Calculated properties

Formula  System  Method  Remark  Result
Sr-substituted rutile TiO2 (8-f.u. supercell, 2 Sr_Ti, 2 oxygen vacancies)  lowest arrangement found, stress-free, space group P1, the ideal rutile cell's axes a ≤ b  PBEsol  not checked against measurements; the rutile cell is probably only metastable; the rutile cell is partly reconstructed; functionals give different forms of the rutile cell  lattice constant a 4.738 Å; lattice constant b 4.822 Å; lattice constant c 3.261 Å; volume per formula unit 36.28 Å³; largest deviation of a cell angle from 90° 9.6 degrees
free pair of neutral beryllium and indium atoms  lowest electronic state found, head-on collision, by centre-of-mass energy  scalar-relativistic Hartree-Fock  not checked against measurements  distance of closest approach (at 1000 eV) 0.3662 Å; distance of closest approach (at 3000 eV) 0.2282 Å
free pair of neutral aluminum and nickel atoms  lowest electronic state found, head-on collision, by centre-of-mass energy  scalar-relativistic CCSD(T)  not checked against measurements  distance of closest approach (at 1 eV) 1.610 Å; distance of closest approach (at 3 eV) 1.510 Å; distance of closest approach (at 10 eV) 1.323 Å; distance of closest approach (at 30 eV) 1.107 Å; distance of closest approach (at 300 eV) 0.663 Å; distance of closest approach (at 1000 eV) 0.4469 Å
Pca2_1 HfO2 (101) slab in vacuum (6 cation layers)  polar axis c, with 1 × (F⁻ added on the positive face and O replaced by F on the negative face) per 36 Å² cell  r2SCAN+rVV10  not checked against measurements  mean cation Bader charge in cation layer 1 (counted from the polarization's positive face) 2.62 e; mean cation Bader charge in cation layer 2 (counted from the polarization's positive face) 2.65 e; mean cation Bader charge in cation layer 3 (counted from the polarization's positive face) 2.66 e; mean cation Bader charge in cation layer 4 (counted from the polarization's positive face) 2.66 e; mean cation Bader charge in cation layer 5 (counted from the polarization's positive face) 2.66 e; mean cation Bader charge in cation layer 6 (counted from the polarization's positive face) 2.62 e
CH3C(CH2)OH on CsCl-type RuSi(110) terminated by both Ru and Si  -  r2SCAN+rVV10//rev-vdW-DF2  the same calculation in rev-vdW-DF2 missed its lab check  adsorption energy (negative if bound) -1.04 eV; formation energy (against CH4(g), H2O(g) and H2(g)) 2.69 eV
pristine TiN(100)  bis(cyclopentadienyl)ruthenium adsorbed on a full inhibitor layer of butanal (bound by butanal → C4H7O* + ½ H2; 5.6 per nm²), 1.78 nm² cell, gas at 10 Pa  transition-state theory on r2SCAN+rVV10  not checked against measurements; with estimated vibrations  log10 of the equilibrium fractional coverage by the intact molecule, ignoring reactions (250 °C) -7.2
the intermediate in the aqueous oxidation of the Si-Si bond of Si(OH)3-SiH3 (a cluster model of silicon) by H2O2  4 further explicit waters, etchant at 1 mol/L, multistep oxidation; at this point: adduct  ωB97M-V/SMD//B3LYP-D4  -  Si-Si Wiberg bond order (bond to the leaving group) 0.84; intrinsic atomic orbital charge on the central Si 1.51 e; intrinsic atomic orbital charge on the leaving Si 0.28 e
surface reaction Ir(CH2CHCH2)2* → Ir(CH2CHCH2)(CH2CHCH)* + H* on the Si-terminated IrSi(011) surface (axes b < a < c)  -  harmonic transition-state theory on optB88-vdW//rev-vdW-DF2  the same calculation in rev-vdW-DF2 missed its lab check on barriers  log10 of the forward rate constant in s⁻¹ (200 °C) 5.4; log10 of the forward rate constant in s⁻¹ (300 °C) 7.0; log10 of the forward rate constant in s⁻¹ (400 °C) 8.1; log10 of the backward rate constant in s⁻¹ (300 °C, per site at unit coverages) 6.7